DFT results

- rhombohedral Cd3 S1 Te3 Zn1 in No. 160, (11-20) facet, 6.6 Å slab: r²SCAN electron affinity χ 3.68 eV
- YAgOSe in R-3m, (11-20) surface, 9.9 Å film: GGA-PBEsol electron affinity χ 3.98 eV
- monoclinic O6 Sr1 V2 in No. 12, (010) facet, 3.6 Å slab: r²SCAN+D3(BJ) electron affinity χ 4.46 eV
- monoclinic Cu2 Rb2 S4 Zr1 in No. 12, (010) facet, 7.6 Å slab: DFT-LDA electron affinity χ 3.01 eV